Calculated properties

Pb4CdS3Se2 (#160), (11-20) surface plane, d_slab = 4.2 Å / hybrid DFT (HSE06) / mean nearest-neighbour distance 2.679 Å / film thickness measured between the outermost atomic centers 2.175 Å / minimum interatomic distance 2.598 Å
Co5Ga4Al (P4/mmm), (110) surface, 8.0 Å film / DFT-PBEsol / mean nearest-neighbour distance 2.414 Å / film thickness measured between the outermost atomic centers 6.399 Å / minimum interatomic distance 2.366 Å